First-principles data

1. Y2Pt3Ge (space group R-3m): DFT (r2SCAN) calculated SOC-corrected band gap 0.00 eV
2. PtC4O2N2H10Cl2 (space group P-1): r2SCAN+rVV10 number of electrons in occupied 2p states per N atom 3.2, centroid of the occupied N 2p PDOS (E_VBM = 0) -6.48 eV, number of electrons in occupied 1s states per H atom 0.6, centroid of the occupied H 1s PDOS (E_VBM = 0) -5.84 eV, number of electrons in occupied 5d states per Pt atom 8.5, centroid of the occupied Pt 5d PDOS (E_VBM = 0) -1.84 eV
3. LaScZn4 (space group P6/mmm): DFT (r2SCAN) L* value 76, a* (CIELAB colour) 0.00, b* value -3, CIELAB chroma C* 3
4. V6Cr2Ga (space group C2/m): DFT (r2SCAN) log-log slope of magnetic moment versus volume 5.51, incompressibility K 122 GPa
5. Ni4GeB (space group C2/c): DFT (r2SCAN) hyperbolic bandwidth 0.00 eV, average interband ε₂ between 800 and 2500 nm 39
6. SrFeOS (space group P2_1/m): DFT (r2SCAN) mean atoms-in-molecules (AIM) basin volume for Sr 17.6 Å3, mean atoms-in-molecules (AIM) basin volume for Fe 11.1 Å3, mean atoms-in-molecules (AIM) basin volume for O 13.7 Å3, mean atoms-in-molecules (AIM) basin volume for S 29.2 Å3
7. LaZrFe10 (space group Pmmm): r2SCAN+SOC magnetic anisotropy energy density 1.22 MJ/m³, E_MAE 0.14 meV per magnetic atom, anisotropy field 2.0 T, magnetic hardness parameter 0.80, theoretical (BH)_max 477 kJ/m³, spin contribution to the magnetization 1.55 T
8. Sc2FeAl3 (space group R-3m): DFT (r2SCAN) log-log slope of magnetic moment versus volume 0.96, incompressibility K 97.4 GPa
9. C15H14N4O4 (space group P-1): r2SCAN+rVV10 number of electrons in occupied 2p states per N atom 2.6, centroid of the occupied N 2p PDOS (E_VBM = 0) -6.51 eV
10. TiNi15Sn4 (space group P4/mmm): DFT (r2SCAN) unscreened Drude plasma energy 1.95 eV, smallest principal value of unscreened ħω_p 1.55 eV, energy of the lowest-lying plasmon 16.20 eV, LSPR quality factor −ε′/ε″ (λ = 633 nm) 0.51, solar absorptance at zero transmittance 35 %, visible light transmittance of a 10 nm film 23 %
11. Mg2Pt5Au (space group Pbam): DFT (r2SCAN) wavelength at the reflectance minimum 740 nm, dip reflectance 60 %
12. Ho2Mo3Si4 (space group P2_1/c): DFT (r2SCAN) unscreened Drude plasma energy 1.59 eV, smallest principal value of unscreened ħω_p 1.47 eV, energy of the lowest-lying plasmon 19.00 eV, solar absorptance at zero transmittance 48 %, visible light transmittance of a 10 nm film 24 %, hyperbolic bandwidth 0.00 eV